## sapphire (aluminum(III) oxide), O interstitial, charge -1, spin 1/2, about C2 symmetry, nucleus: Al with 6 O at 1.82 to 2.02 Å, 3.95 Å from the atom with the most spin, mean of 2 alike
hybrid DFT (HSE06) results
remark: this charge is never the stable one; the isotropic part lacks core polarization
isotropic component of the aluminum-27 hyperfine interaction: 8.55 MHz
axial hyperfine coupling constant b of ²⁷Al with A∥ = a + 2b: 1.02 MHz

## wurtzite AlN (space group P63mc), Al on N's site, charge 0, spin 1, about C3v symmetry, nucleus: Al with 4 N at 1.87 to 1.90 Å, 4.88 Å from the atom with the most spin, mean of 6 alike
r2SCAN on HSE06 geometries results
remark: the isotropic part lacks core polarization
isotropic component of the aluminum-27 hyperfine interaction: 7.84 MHz
axial hyperfine coupling constant b of ²⁷Al with A∥ = a + 2b: 0.84 MHz